Computed values

| compound | space group | case | method | result |
|---|---|---|---|---|
| hexagonal Co3Ni intermetallic | P63/mmc | (0001) slab, slab: large | r2SCAN | *H2O adsorption energy ΔE from r2SCAN -0.44 eV; *NH3 adsorption energy ΔE from r2SCAN -0.88 eV; adsorption energy of H2O relative to that of NH3 at the r²SCAN level 0.44 eV |
| (111) cubic Ir8Ni13Si2B6 surface | Fm-3m | slab: large | r2SCAN | *H2O adsorption energy ΔE from r2SCAN -0.58 eV; *NH3 adsorption energy ΔE from r2SCAN -0.96 eV; adsorption energy of H2O relative to that of NH3 at the r²SCAN level 0.38 eV |
| monoclinic NiPt intermetallic | P2/m | (001) slab, slab: large | r2SCAN | *H2O adsorption energy ΔE from r2SCAN -0.72 eV; *NH3 adsorption energy ΔE from r2SCAN -1.11 eV; adsorption energy of H2O relative to that of NH3 at the r²SCAN level 0.39 eV |
| RhIrB2 | Pmma | - | r2SCAN | *H2O adsorption energy ΔE from r2SCAN -0.58 eV |